First-principles data

Calculations on one Ar atom in vitreous Ta2O5 (at rest in the deepest energy well of a single cell, centered 2.59 Å from the closest atom of the undisturbed matrix, with a closest contact of 2.76 Å between Ar and O) with r²SCAN+rVV10 (remark: a learned potential made the glass) yield a net atomic charge on Ar (Bader) of 0.00 e, a maximum atomic displacement of the glass of 0.18 Å and a strain energy of the glass network of 0.11 eV. With r²SCAN+rVV10, we obtain for one Ar atom in vitreous HfO2 (at rest in the deepest energy well of a single cell, centered 0.94 Å from the closest atom of the undisturbed matrix, with a closest contact of 2.66 Å between Ar and O) (remark: a learned potential made the glass; bonds of the glass change) a net atomic charge on Ar (Bader) of -0.02 e, a maximum atomic displacement of the glass of 2.74 Å, a strain energy of the glass network of 1.73 eV and a residual strain energy after gas removal of 0.52 eV. Calculations on one Ar atom in hydrogenated amorphous silicon carbide (a-SiC:H, 42 at.% H, Si40C44H60 cell) (at the transition state in the bottleneck of one simulation cell, centered 1.51 Å from the nearest atom of the unperturbed glass, shortest contact Ar···H 2.16 Å) with r²SCAN+rVV10 (remark: the glass is a bond-switching model) yield a net atomic charge on Ar (Bader) of -0.02 e, a maximum atomic displacement of the glass of 1.25 Å and a strain energy of the glass network of 0.49 eV. With r²SCAN+rVV10, we obtain for one Ar atom in BPSG (Si28B6P4O75 model, Si:B:P = 14:3:2) (transition-state geometry, one cell's bottleneck, ring composition 5 Si, 1 B, 1 P, 7 O, center 2.04 Å from the nearest unperturbed host atom, shortest guest–host distance 2.60 Å (Ar–O)) (remark: the glass is a bond-switching model) a net atomic charge on Ar (Bader) of 0.00 e, a maximum atomic displacement of the glass of 0.58 Å and a strain energy of the glass network of 0.44 eV. With r²SCAN+rVV10, we obtain for one Ar atom in vitreous Si2N2O (at rest in the deepest energy well of a single cell, centered 3.21 Å from the closest atom of the undisturbed matrix, with a closest contact of 3.23 Å between Ar and O) (remark: a learned potential made the glass) a net atomic charge on Ar (Bader) of -0.01 e, a maximum atomic displacement of the glass of 0.03 Å and a strain energy of the glass network of 0.00 eV. Calculations on one Ar atom in vitreous TiO2 (TS geometry at one supercell's bottleneck, ringed by 5 Ti and 5 O atoms and centred 1.36 Å from the nearest atom of the empty host, with a closest Ar–O contact of 2.40 Å) with r²SCAN+rVV10 (remark: a learned potential made the glass) yield a net atomic charge on Ar (Bader) of -0.03 e, a maximum atomic displacement of the glass of 1.34 Å and a strain energy of the glass network of 1.86 eV. Calculations on one Ar atom in vitreous GeS2 (at rest in the deepest energy well of a single cell, centered 3.01 Å from the closest atom of the undisturbed matrix, with a closest contact of 3.46 Å between Ar and S) with r²SCAN+rVV10 (remark: a learned potential made the glass) yield a net atomic charge on Ar (Bader) of -0.03 e, a maximum atomic displacement of the glass of 0.48 Å and a strain energy of the glass network of 0.08 eV. With r²SCAN+rVV10, we obtain for one Ar atom in vitreous HfSiO4 (at rest in the deepest energy well of a single cell, centered 3.23 Å from the closest atom of the undisturbed matrix, with a closest contact of 3.27 Å between Ar and O) (remark: a learned potential made the glass) a net atomic charge on Ar (Bader) of 0.00 e, a maximum atomic displacement of the glass of 0.05 Å and a strain energy of the glass network of 0.01 eV.